When S-on-O substitution near the interface between an amorphous HfO₂ overlayer and a WS₂ monolayer (at a depth of 3.0 Å in amorphous HfO₂ from interface 1, 3-fold coordinated by Hf) is calculated with HISS (remark: one site in one model; one charge is only metastable; includes a wider rearrangement of the stack; the same calculation in HSE06 missed its lab check), the trap energy above the valence band of 1L WS₂, +1/0 transition is -0.31 eV.